Computed values

Compound & Space group & System & Functional & Remark & Result \\
\hline
MoPt2Al & P4/mmm & - & DFT-HSE06 & - & lowest ω_opt(Γ) (< 0 if imaginary) 80.11 cm-1 \\
mercuric fluoride & Pnma & under uniaxial strain of +3% in the [100] direction, other dimensions fixed & DFT-r2SCAN & - & calculated minimum direct energy gap 1.295 eV \\
TiSiO4 & F-43m & - & rigid-ion Morse (force field) & - & lowest ω_opt(Γ) (< 0 if imaginary) 80.54 cm-1 \\
Pd2Si3 & P63/mmc & - & DFT (LDA) & - & cell volume per atom 15.3 Å^3/atom \\
O & P42/mnm & - & PBEsol+D3(BJ) & doubtful: it relaxed to a cell whose proportions differ from the given one's by over 8% & largest local magnetic moment (spin contribution) 0.624 μB \\
La6Zn4AlIn & I4/mmm & - & DFT-PBEsol & - & cell volume per atom 26.0 Å^3/atom \\
SrNi2Si2N & I4/mmm & - & DFT (LDA) & - & near-Fermi-level density of states (DOS, window half-width ≈ 0.2 eV) 0.335 states/eV per atom \\
Co2InB2 & Cmmm & - & DFT-HSE06 & - & bulk elastic modulus 203 GPa \\